## monoclinic InSbS₃ [C2/m], -0.5% equibiaxial strain in (100)
DFT (LDA) results
E_strained − E_unstrained: 0.390 meV per atom
average in-plane stress (σxx + σyy)/2 (tensile > 0): -0.546 GPa

## monoclinic ordered Sr₀.₅Ca₀.₅I₂ [P2/m], +2% equibiaxial strain in (100)
SevenNet-0+D3(BJ) (machine-learned potential) results
E_strained − E_unstrained: 2.776 meV per atom
average in-plane stress (σxx + σyy)/2 (tensile > 0): 0.513 GPa

## trigonal CsNaSeF₆ [P312], +2% equibiaxial strain in (0001)
PET-MAD-S 1.6 (machine-learned potential) results
E_strained − E_unstrained: 1.904 meV per atom
average in-plane stress (σxx + σyy)/2 (tensile > 0): 0.741 GPa

## orthorhombic Ba₄P₂O [Cmce], (001) in-plane biaxial strain of +1%, no out-of-plane cell relaxation
r2SCAN+SOC results
E_strained − E_unstrained: 1.818 meV per atom
average in-plane stress (σxx + σyy)/2 (tensile > 0): 0.894 GPa

## rhombohedral SnZrCl₆ [R-3], ε = +1.6% along [0001], all other strain components zero
DFT (r2SCAN) results
E_strained − E_unstrained: 0.678 meV per atom
uniaxial stress (+ tensile, − compressive): 0.491 GPa

## D1a WNi₄, ε = +2.4% along [110], all other strain components zero
MEAM (force field) results
E_strained − E_unstrained: 8.214 meV per atom
uniaxial stress (+ tensile, − compressive): 9.099 GPa

## orthorhombic BeCd₂O₃ [Imm2], (001) in-plane biaxial strain of -2.4%, no out-of-plane cell relaxation
MACE-MPA-0+D3(BJ) (machine-learned potential) results
E_strained − E_unstrained: 12.10 meV per atom
average in-plane stress (σxx + σyy)/2 (tensile > 0): -6.829 GPa

## PbSb2O6-type CaSb₂O₆, (0001) in-plane biaxial strain of -4.5%, no out-of-plane cell relaxation
DFT-PBEsol results
E_strained − E_unstrained: 67.67 meV per atom
average in-plane stress (σxx + σyy)/2 (tensile > 0): -19.57 GPa

## orthorhombic ordered Ba₂Zn₀.₅Cd₀.₅ [Cmmm], -3% equibiaxial strain in (001)
PET-OMat-S (machine-learned potential) results
E_strained − E_unstrained: 8.070 meV per atom
average in-plane stress (σxx + σyy)/2 (tensile > 0): -0.981 GPa

## SnSSe [I41md], +1% uniaxial strain along [110]
BLYP results
E_strained − E_unstrained: 0.239 meV per atom
uniaxial stress (+ tensile, − compressive): 0.311 GPa

## monoclinic In₂BiSbS₂ [Cm], -1% [010] uniaxial strain
r2SCAN+D3(BJ) results
E_strained − E_unstrained: 0.544 meV per atom
uniaxial stress (+ tensile, − compressive): -0.589 GPa

## Mo6B3C [Amm2], -1.5% biaxial strain in the (001) plane
SevenNet-0 (machine-learned potential) results
E_strained − E_unstrained: 6.134 meV per atom
average in-plane stress (σxx + σyy)/2 (tensile > 0): -5.854 GPa

## CaS [P63/mmc], +1% uniaxial strain along [11-20]
MACE-MPA-0 (machine-learned potential) results
E_strained − E_unstrained: 0.570 meV per atom
uniaxial stress (+ tensile, − compressive): 0.766 GPa

## tetragonal ordered InAs₀.₈Sb₀.₂ [I-4], strained +3.6% in shear between [001] and [110]
hybrid DFT (HSE06) results
E_strained − E_unstrained: 5.003 meV per atom
shear stress τ: 1.454 GPa

## Nb6InSn [Pm-3], -2% uniaxial strain along [001]
DFT-PBEsol results
remark: doubtful
E_strained − E_unstrained: 4.316 meV per atom

## tetragonal ScTaO₄ [I-4m2], -2.25% [001] uniaxial strain
DFT (LDA) results
E_strained − E_unstrained: 3.099 meV per atom
uniaxial stress (+ tensile, − compressive): -3.125 GPa

## WMoPt4 [P4/mmm], +2.4% uniaxial strain along [001]
OFR2 results
remark: doubtful
E_strained − E_unstrained: 7.951 meV per atom

## GaAl3N4 [P-43m], +1.5% biaxial strain in the (001) plane
DFT-PBEsol results
E_strained − E_unstrained: 3.684 meV per atom
average in-plane stress (σxx + σyy)/2 (tensile > 0): 3.764 GPa

## paraguanajuatite (Bi₂Se₃), +1.2% [11-20] uniaxial strain
optB88-vdW results
E_strained − E_unstrained: 0.730 meV per atom
uniaxial stress (+ tensile, − compressive): 0.683 GPa

## monoclinic GaAl₃N₃P [Cm], (010) in-plane biaxial strain of +3%, no out-of-plane cell relaxation
HISS results
E_strained − E_unstrained: 26.27 meV per atom
average in-plane stress (σxx + σyy)/2 (tensile > 0): 10.42 GPa

## CdTe, +1.6% [110] uniaxial strain
DFT (r2SCAN) results
E_strained − E_unstrained: 1.088 meV per atom
uniaxial stress (+ tensile, − compressive): 0.618 GPa

## rutile SnO2 [P42/mnm], +1% biaxial strain in the (100) plane
DFT-PBEsol results
E_strained − E_unstrained: 1.838 meV per atom
average in-plane stress (σxx + σyy)/2 (tensile > 0): 2.562 GPa

## tetragonal Ag₂HgGeS₄ [I-42m], -3% equibiaxial strain in (001)
mBEEF results
E_strained − E_unstrained: 8.963 meV per atom
average in-plane stress (σxx + σyy)/2 (tensile > 0): -2.062 GPa

## rhombohedral ordered In₀.₅Al₀.₅Sb [R3m], +1.6% [11-20] uniaxial strain
DFT (LDA) results
E_strained − E_unstrained: 1.753 meV per atom
uniaxial stress (+ tensile, − compressive): 1.115 GPa

## orthorhombic PbO [Pnma], -2% equibiaxial strain in (100)
rVV10 results
E_strained − E_unstrained: 3.095 meV per atom
average in-plane stress (σxx + σyy)/2 (tensile > 0): -1.296 GPa

## tetragonal MnCoZn₄ [P4/mmm], -1% [100] uniaxial strain
DFT (r2SCAN) results
remark: doubtful
E_strained − E_unstrained: 0.315 meV per atom
uniaxial stress (+ tensile, − compressive): -0.588 GPa

## tetragonal Ba₂IrO₄ [I4/mmm], -1% equibiaxial strain in (110)
PET-MAD-S 1.6 (machine-learned potential) results
E_strained − E_unstrained: 1.886 meV per atom
average in-plane stress (σxx + σyy)/2 (tensile > 0): -2.077 GPa

## rhombohedral GaBP₂ [R3m], +0.5% equibiaxial strain in (10-10)
DFT (LDA) results
E_strained − E_unstrained: 0.624 meV per atom
average in-plane stress (σxx + σyy)/2 (tensile > 0): 1.371 GPa

## ferroelectric LiNbO₃, (0001) in-plane biaxial strain of +2%, no out-of-plane cell relaxation
PET-OMat-S (machine-learned potential) results
E_strained − E_unstrained: 6.145 meV per atom
average in-plane stress (σxx + σyy)/2 (tensile > 0): 4.082 GPa

## MgNaAgSnS4 [I-4], +1.6% uniaxial strain along [001]
DFT (r2SCAN) results
E_strained − E_unstrained: 0.362 meV per atom
uniaxial stress (+ tensile, − compressive): 0.302 GPa

## B2 CoAl [Pm-3m], +1% biaxial strain in the (111) plane
EAM (force field) results
E_strained − E_unstrained: 1.937 meV per atom
average in-plane stress (σxx + σyy)/2 (tensile > 0): 2.307 GPa

## rhombohedral CoPdNi₂ [R3m], -1.2% equibiaxial strain in (0001)
PET-OMat-S (machine-learned potential) results
E_strained − E_unstrained: 4.264 meV per atom
average in-plane stress (σxx + σyy)/2 (tensile > 0): -4.818 GPa